Simulation summary

When hexagonal Mn3Pt (P63/mmc) (+4.5% uniaxial strain along [1-100], other dimensions held) is calculated with r²SCAN (remark: doubtful: it includes the strain energy of another functional's geometry), the strain energy is -0.372 meV/atom.